MgTiTeO6 (P312) was studied in HSEsol (remark: doubtful), where its orientationally averaged effective hole mass (harmonic average) equals 2.315 m_0. Within GFN1-xTB (tight binding), ordered Ge0.5Si2.5C (Pmm2) (+3.6% uniaxial strain along [100]) is found to have a volume of 16.4 Å³/atom.